At the optB88-vdW//rev-vdW-DF2 level, SiH2Cl2* → SiHCl2* + H* on CoSi(100) (Co/Si-terminated) with 0.6 nm⁻² of preadsorbed 1,4-diisopropyl-1,4-diazabutadiene (1.56 nm² cell, iPr-dad: 1,4-diisopropyl-1,4-diazabutadiene) (remark: not checked against measurements; an adsorbed state may be short-lived) shows a reaction energy relative to isolated adsorbed species, without coadsorbate interactions of 0.04 eV.
At the r2SCAN+rVV10 level, the reaction O-Hf(NMe2)3* + OH → O-Hf(NMe2)2(OH)* + NMe2 (ligand's substitution by a radical; following O-H* + Hf(NMe2)4 → O-Hf(NMe2)3* + HNMe2; the grafted Hf is bonded to two O of the surface) on hydroxylated monoclinic HfO2(-111) surface with terminal and bridging OH densities of 2.3 and 2.3 nm⁻², respectively (slab model with a 1.31 nm² lateral cell) (remark: not checked against measurements) shows a reaction energy from separated reactants to separated products of -1.89 eV.
At the rev-vdW-DF2//r2SCAN+rVV10 level, the reaction CH3* → CH2* + H* (decomposition of an adsorbed fragment; the group's H moves to a surface P atom that is three or more bonds from its site, and its C atom bonds to a surface In atom that is two bonds from its site) at two bonded surface atoms (In-CH3 and P-H) on otherwise clean InP(110) (1.47 nm² cell) (remark: not checked against measurements) shows a net energy change on reaction, ΔE of 1.83 eV and a reaction energy to the product at the most stable site found of 0.92 eV.
According to optB88-vdW//rev-vdW-DF2, CH3 loss from Si(CH3)3(OC(CH3)(CHC(CH3)(O)))* to give Si(CH3)2(OC(CH3)(CHC(CH3)(O)))* and CH3* on Co(0001) (remark: not checked against measurements) has a reaction energy relative to isolated adsorbed species, without coadsorbate interactions of -0.04 eV.
According to r2SCAN+rVV10, the reaction O-Zr(NMe2)3* + O3 → O-Zr(NMe2)2(NMeCH2-OOOH)* (oxidant's insertion; following O-H* + Zr(NMe2)4 → O-Zr(NMe2)3* + HNMe2; the grafted Zr is bonded to one O and one OH of the surface) on α-cristobalite SiO2(101) with 4.9 single silanols per nm² (1.63 nm² cell) (remark: not checked against measurements; other bonds change too; the starting surface has a lower form) has a reaction energy with the separated reactants as the zero of energy, to the product of -2.61 eV.
According to optB88-vdW//rev-vdW-DF2, the reaction Ni(dmap)2* → Ni(dmap)* + dmap* on Al-terminated Ni2Al3(10-11) (dmap: 1-dimethylamino-2-propoxide) (remark: this method puts whole depositions too far uphill) has a reaction energy relative to isolated adsorbed species, without coadsorbate interactions of -0.90 eV.
According to rev-vdW-DF2, the elementary step CH4* → CH3* + H* on the CH3-precovered (7.4 per nm²) Si-terminated Mo3Si(110) surface (slab area 1.35 × 10⁻¹⁴ cm² per cell) (remark: not checked against measurements; the layer rearranges into a lower form than its reference; the layer has a lower arrangement that the search missed) has a reaction energy relative to isolated adsorbed species, without coadsorbate interactions of 0.78 eV.
According to rev-vdW-DF2, the reaction SiH2Cl2* → SiHCl2* + H* on Ni/Si-terminated NiSi(111) precovered with 0.6 iPr-dad per nm² (1.54 nm² cell, iPr-dad: 1,4-diisopropyl-1,4-diazabutadiene) (remark: not checked against measurements) has a reaction energy relative to isolated adsorbed species, without coadsorbate interactions of -1.36 eV.
According to RPBE//rev-vdW-DF2, the reaction Ni(PF3)* → Ni* + PF3* on Al-terminated NiAl(100) (remark: this method puts whole depositions too far uphill) has a reaction energy relative to isolated adsorbed species, without coadsorbate interactions of -0.29 eV.
According to ωB97M-V//r2SCAN+rVV10, the reaction O-H* + WF6 → O-WF5* + HF (first ligand exchange) on hydroxylated hexagonal La2O3(0001) with a surface OH concentration of 10.0 × 10¹⁴ cm⁻² (slab model with a 1.20 nm² lateral cell) (remark: not checked against measurements; other bonds change too) has a reaction energy from separated reactants to separated products of -2.48 eV, a reaction energy ΔE, separated reactants → adsorbed products (before desorption) of -3.03 eV and a ΔE_des of the gaseous product of 0.55 eV.
According to optB88-vdW//rev-vdW-DF2, the surface reaction CH3C(CH)OH_ads → CH3C(CH)O_ads + H_ads on RuAl(110), Al/Ru termination (remark: not checked against measurements) has a reaction energy relative to isolated adsorbed species, without coadsorbate interactions of -0.87 eV.
At the rev-vdW-DF2 level, the reaction Co(EtCp)2* → Co(EtCp)* + (EtCp)* on Co/Si-terminated CoSi2(110) (remark: this method puts whole depositions too far uphill) shows a reaction energy relative to isolated adsorbed species, without coadsorbate interactions of -1.57 eV.
At the RPBE//rev-vdW-DF2 level, AlHF* → AlF* + H* on Pt(111) (remark: this method puts whole depositions too far uphill) shows a reaction energy relative to isolated adsorbed species, without coadsorbate interactions of -1.37 eV.
At the RPBE//rev-vdW-DF2 level, the reaction Cu(vtms)* → Cu* + vtms* on Cu(111) (vtms: vinyltrimethylsilane, SiC5H12) (remark: this method puts whole depositions too far uphill) shows a reaction energy relative to isolated adsorbed species, without coadsorbate interactions of 1.13 eV.
According to r2SCAN+rVV10, the etch step (*N)2(*NH)SiF + HF(g) + NH3(g) → (*N)2SiF2···*NH2 + NH3(g) (HF adding across the Si-N back bond (to *NH), with NH3 as the proton's relay) on β-Si3N4(0001) surface with 6.0 OH and 6.0 NH groups per nm² (periodic surface cell, 1.50 nm² in area) (remark: not checked against measurements; the surface is metastable, as it has a lower form) has a reaction energy from the separated reactants to the separated products of 0.19 eV, a reaction energy before product desorption, relative to the separated reactants of -0.69 eV and an energy change on desorption of the gaseous product of 0.88 eV.
At the HSE06-D3(BJ)//r2SCAN+rVV10 level, the ligand transfer F* + Al(CH3)3 → CH3* + AlF(CH3)2, which hands CH3 to a top Al atom (originally bonded to 2 O and 2 F; already with 1 CH3 in place of as many F) on F-terminated α-Al2O3(0001) (10.2 F/nm²) (periodic surface cell, 1.37 nm² in area) (remark: not checked against measurements; the ligand ends on another atom; the starting surface has a lower form) shows a ΔE (most strongly bound state found → separated products) of 1.91 eV.
According to HSE06-D3(BJ)//r2SCAN+rVV10 with a ωB97M-V cluster correction, the etch step (*Si)2SiCl2 + Cl(g) → (*Si)SiCl3 + *Si• (Cl• breaking the Si-Si back bond; once the site has reacted with 1 Cl2) on Si0.5Ge0.5(100)-(2×1), with one Cl on each dimer atom (at a site where one Si atom starts bonded to Cl at 2.04, Cl at 2.06, Si at 2.33, Si at 2.34 Å, 1.22 nm² cell) (remark: not checked against measurements; includes the strain of a crowded layer; one random arrangement of the alloy; the path was followed in a higher electronic state; without the halogen atom's spin-orbit coupling) has a reaction energy with the separated reactants as the zero of energy of -2.23 eV.
According to rev-vdW-DF2//r2SCAN+rVV10, the ligand transfer F* + Hacac → acac* + HF, which hands acac to a top In atom (originally bonded to 3 O and 3 F) on fluorinated (111) facet of bixbyite In2O3 carrying 3.4 F per square nanometre (periodic surface cell, 1.78 nm² in area) (remark: not checked against measurements; the ligand ends on another atom) has a reaction energy from the separated reactants to the separated products of -0.05 eV.
According to HSE06-D3(BJ)//r2SCAN+rVV10, the etch step (*Ge)2GeBr2 + Br(g) → (*Ge)GeBr3 + *Ge• (Br• breaking the Ge-Ge back bond; once the site has reacted with 1 HBr) on Ge(111), with one H on each top Ge atom (1.25 nm² cell) (remark: not checked against measurements; its electronic state is in doubt; without the halogen atom's spin-orbit coupling) has a reaction energy with the separated reactants as the zero of energy of -1.08 eV.
According to rev-vdW-DF2, SiH4* → SiH3* + H* on Si-terminated PtSi(011) (b < a < c) with 15.8 Si nm⁻² preadsorbed (slab area 1.58 × 10⁻¹⁴ cm² per cell) (remark: not checked against measurements; the surface itself rearranges; the layer rearranges into a lower form than its reference; an adsorbed state may be short-lived; the search may have missed a lower arrangement of the layer) has a reaction energy relative to isolated adsorbed species, without coadsorbate interactions of -1.25 eV.
According to HSE06-D3(BJ)//r2SCAN+rVV10, the etch step (*Br)(*Sb)GaBr2 → the surface without it + GaBr3(g) (GaBr3 leaving; once the site has reacted with 3 Br2) on bare GaSb(110) (1.58 nm² cell) (remark: not checked against measurements) has a reaction energy (to separated products), optimal site found of 1.39 eV.
According to optB88-vdW//rev-vdW-DF2, Si3H8* → SiH3SiH2SiH2* + H* on the Ni-terminated (100) surface of δ-Ni2Si (b < a < c setting) with 5.7 CO/nm² preadsorbed (slab area 1.05 × 10⁻¹⁴ cm² per cell) (remark: not checked against measurements; the layer rearranges into a higher form than its reference, and a lower one may exist; it may split as it lands) has a reaction energy relative to isolated adsorbed species, without coadsorbate interactions of -0.32 eV.
According to r2SCAN+rVV10, the reaction Si-C + CH3OH → Si-OCH3 + H-C of one molecule with one Si-C bond in a-SiOC (9 at.% C, H-free, Si42C10O64 supercell) (for a single site chosen for its low-energy transition state, bond length 1.94 Å, the Si under attack bound to 3 O and 1 C and the departing C to 4 Si, Si–C–Si angles to the bond 106°, 110° and 114°) (remark: this method missed its lab check on reaction energies; the glass is a bond-switching model) has an overall reaction energy from the free gas molecule and guest-free glass to the product (negative if downhill) of -1.30 eV.
At the rev-vdW-DF2//r2SCAN+rVV10 level, the reaction CH3* + H* → CH4(g) (recombinative desorption) at two neighbouring top atoms (Ge-CH3 and Sn-H) on H/Ge(111) surface, H-covered everywhere but the reaction site (slab model with a 1.25 nm² lateral cell) (remark: not checked against measurements) shows an energy change of reaction, final state = separated products of 0.46 eV, an energy of reaction to the adsorbed products (desorption not included) of 0.30 eV and a ΔE_des of the gaseous product of 0.16 eV.
According to r2SCAN+rVV10, the reaction Si-O + NH3 → Si-NH2 + H-O of one molecule with one Si-O bond in SiOₓ (amorphous, x = 1.5, cell formula Si44O66) (averaged over 3 representative bonds) (remark: this method missed its lab check on reaction energies; the glass is a bond-switching model) has an overall reaction energy from the free gas molecule and guest-free glass to the product (negative if downhill) of 1.13 eV.
According to optB88-vdW//rev-vdW-DF2, the reaction CO* → C* + O* on Mo(110) precovered with 2.3 acac per nm² (1.75 nm² cell, acac: acetylacetonate) (remark: not checked against measurements; the layer has a lower arrangement that the search missed) has a reaction energy relative to isolated adsorbed species, without coadsorbate interactions of -1.74 eV.
According to HSE06-D3(BJ)//r2SCAN+rVV10, the etch step (*Si)(*SiH)2SiH + F2(g) → (*Si)(*SiH)SiHF + *SiHF (F2 breaking the Si-Si chain bond) on Si(110), with one H on each top Si atom (1.25 nm² cell) (remark: not checked against measurements; the molecule's second half may instead land elsewhere or escape) has a product energy minus the sum of the isolated reactant energies of -6.66 eV.
According to optB88-vdW//rev-vdW-DF2, the dissociation of SiHBr3* into SiBr3* and H* on the Si-terminated HfSi(210) surface (lattice parameters b < c < a) (remark: not checked against measurements) has a reaction energy relative to isolated adsorbed species, without coadsorbate interactions of -0.44 eV.
At the r2SCAN+rVV10//rev-vdW-DF2 level, the reaction AlI* → Al* + I* on Al/Cu-terminated θ-CuAl2(101) (remark: this method puts whole depositions too far uphill) shows a reaction energy relative to isolated adsorbed species, without coadsorbate interactions of -0.33 eV.
At the rev-vdW-DF2 level, the surface reaction SiCl2I_ads → SiCl2_ads + I_ads on Ti5Si3(0001), Si/Ti termination (remark: not checked against measurements; the program warned about an electronic state) shows a reaction energy relative to isolated adsorbed species, without coadsorbate interactions of -1.49 eV.
At the optB88-vdW//rev-vdW-DF2 level, the reaction Al(Cp)* → Al* + (Cp)* on Al-terminated D023-ZrAl3(110) (remark: this method puts whole depositions too far uphill) shows a reaction energy relative to isolated adsorbed species, without coadsorbate interactions of -0.07 eV.
According to optB88-vdW//rev-vdW-DF2, BH2* → BH* + H* on Rh(100) (remark: not checked against measurements) has a reaction energy relative to isolated adsorbed species, without coadsorbate interactions of -0.26 eV.